At the HSE06 on r2SCAN geometries level, a Ga atom (bonded to 4 O; 3.84 Å from the defect) at an O vacancy holding one H (charge +1; as H on metal; the missing O was bonded to 1 In, 1 Ga and 2 Zn; nearest metals Zn at 1.8 Å, In at 2.2 Å, Zn at 2.3 Å, Zn at 3.0 Å and Ga at 3.1 Å) in amorphous InGaZnO4 (cooled at 3 K/ps) (remark: such values missed their lab check; a learned potential made the glass) shows a quadrupole coupling C_Q of ⁷¹Ga of 7.7 MHz.